Simulation summary

At the r2SCAN level, an O vacancy in amorphous InGaZnO4 (cooled at 3 K/ps) (168-atom sample no. 8, Fermi level at the conduction band minimum, against ½O2) (remark: a learned potential made the glass; not checked against measurements) shows a lowest defect formation energy over all sites, charge state 0 of 2.83 eV.